According to DFT (r2SCAN), intermetallic GdPd<sub>3</sub> (space group Pm-3m, cubic) has a D<sub>calc</sub> of 11.36 g/cm^3, a formation energy with respect to competing phases of -157 meV per atom, a cohesive energy of 4.93 eV atom⁻¹ and a total density of states (TDOS) at E<sub>F</sub> of 0.27 per eV per atom.
At the DFT (r2SCAN) level, MgHg<sub>4</sub>Te<sub>5</sub> (magnesium mercury telluride) (space group I-4, tetragonal) shows a D<sub>calc</sub> of 6.92 g/cm^3, a formation energy with respect to competing phases of 10 meV per atom and a cohesive energy of 1.85 eV atom⁻¹.
At the r²SCAN+rVV10 level, chalcopyrite-type CuPN<sub>2</sub> shows a D<sub>calc</sub> of 5.35 g/cm^3 and a cohesive energy of 4.64 eV atom⁻¹.
According to DFT (r2SCAN), Ti<sub>4</sub>SnO<sub>10</sub> (titanium tin oxide) (space group P-42<sub>1</sub>m, tetragonal) has a D<sub>calc</sub> of 4.84 g/cm^3, a formation energy with respect to competing phases of 27 meV per atom and a cohesive energy of 6.37 eV atom⁻¹.
According to r²SCAN+rVV10, Ga<sub>3</sub>AsTe<sub>2</sub>Se (space group Cm, monoclinic) has a D<sub>calc</sub> of 5.41 g/cm^3, a formation energy with respect to competing phases of 17 meV per atom and a cohesive energy of 3.30 eV atom⁻¹.
At the r²SCAN+rVV10 level, BaCu<sub>3</sub>Sb<sub>2</sub> (barium copper antimonide) (space group C2/m, monoclinic) shows a D<sub>calc</sub> of 7.23 g/cm^3, a formation energy with respect to competing phases of 48 meV per atom, a cohesive energy of 3.78 eV atom⁻¹ and a total density of states (TDOS) at E<sub>F</sub> of 0.23 per eV per atom.
At the DFT (r2SCAN) level, intermetallic LaGa<sub>2</sub>Al<sub>2</sub> (space group I4/mmm, tetragonal) (non-spin-polarized) shows a D<sub>calc</sub> of 5.44 g/cm^3, a cohesive energy of 3.91 eV atom⁻¹ and a total density of states (TDOS) at E<sub>F</sub> of 0.451 per eV per atom.
At the r²SCAN+rVV10 level, Hf<sub>2</sub>MoO<sub>6</sub> (hafnium molybdenum oxide) (space group P-1, triclinic) shows a D<sub>calc</sub> of 9.17 g/cm^3, a formation energy with respect to competing phases of 115 meV per atom and a cohesive energy of 7.23 eV atom⁻¹.
According to r²SCAN+rVV10, intermetallic Y<sub>6</sub>Cu<sub>2</sub>Ag (space group P-62m, hexagonal) has a D<sub>calc</sub> of 5.56 g/cm^3, a formation energy with respect to competing phases of 46 meV per atom, a cohesive energy of 4.30 eV atom⁻¹ and a total density of states (TDOS) at E<sub>F</sub> of 0.44 per eV per atom.
At the DFT (r2SCAN) level, CdSO3 (space group P21/c, monoclinic) shows a D<sub>calc</sub> of 4.61 g/cm^3, a formation energy with respect to competing phases of 106 meV per atom and a cohesive energy of 3.86 eV atom⁻¹.
At the DFT (r2SCAN) level, Mg<sub>16</sub>Cr<sub>7</sub>WN<sub>24</sub> (magnesium chromium tungsten nitride) (space group Pm, monoclinic) shows a D<sub>calc</sub> of 3.71 g/cm^3, a formation energy with respect to competing phases of 42 meV per atom and a cohesive energy of 4.51 eV atom⁻¹.
At the r²SCAN+rVV10 level, FeB<sub>4</sub> (iron tetraboride) (space group Pnnm, orthorhombic) shows a D<sub>calc</sub> of 4.65 g/cm^3, a formation energy with respect to competing phases of 11 meV per atom, a cohesive energy of 6.13 eV atom⁻¹ and a total density of states (TDOS) at E<sub>F</sub> of 0.29 per eV per atom.